Simulation summary

crystal & system & method & remark & result \\
\hline
amorphous SiO$_2$ surface bearing 4.1 OH groups per nm² & reaction O-H* + HfCp(NMe2)3 → O-Hf(C5H5)(NMe2)2* + HNMe2 (HfCp(NMe2)3 = (cyclopentadienyl)tris(dimethylamido)hafnium) at a full inhibitor layer of pivalic acid (bound by tBuCOOH + OH* → C5H9O2* + H2O; 2.8 per nm²), less one molecule per cell,, slab cell with a surface area of 1.45 nm² & r2SCAN+rVV10 & not checked against measurements; one patch of a glass that a learned potential made; the separated products may be too high; the slab has a lower form & net reaction energy with reactants and products at infinite separation -0.72 eV \\
aqueous reaction of HCl with Si(NH$_2$)$_2$(OH)–NHSiH$_3$ (a molecular model of silicon nitride) to cleave the Si–N linkage & 3 extra explicit H2O, [preassociated etchant] = 1 M, associative mechanism & LC-ωPBE-D3(BJ)/SMD//B3LYP-D4 & this method missed its lab check & Gibbs free energy of the third intermediate (adduct) relative to the separated reactants at 25 °C 0.3 kJ/mol; Gibbs energy of the fourth transition state relative to the separated reactants (Si-N breaks and Si-Cl breaks, 25 °C) 14.6 kJ/mol; G$_{rel}$ of the product complex (25 °C, reference: infinitely separated reactants) -43.8 kJ/mol \\
amorphous InGaZnO$_4$ & In atom (bonded to 5 O; to 6 O without the defect; 2.61 Å from the defect) at an O vacancy holding one H (charge +1; as H on metal; the missing O was bonded to 3 In and 1 Ga; nearest metals Ga at 1.9 Å, In at 2.2 Å, In at 2.4 Å, In at 2.6 Å and Ga at 3.6 Å) & HSE06 on r2SCAN geometries & such values missed their lab check, which had only other elements; a learned potential made the glass; the sign means little, as η is near 1 & C_Q(¹¹⁵In) 178 MHz \\
gaseous AlH2Cl & name: chlorodihydridoaluminium & ωB97M-V without VV10//ωB97X-D3(BJ) & not checked against measurements & isotropic static electronic polarizability 6.28 Å³ \\